First-principles data

Compound	Case	Method	Median mean free path (MFP) of heat-conducting phonons [nm]	Median group speed of heat-conducting phonon modes [km/s]	Median lifetime of heat-carrying phonons [ps]
pyrochlore Dy2Tc2O7	T = 300 K	r2SCAN	33	3.2	9.2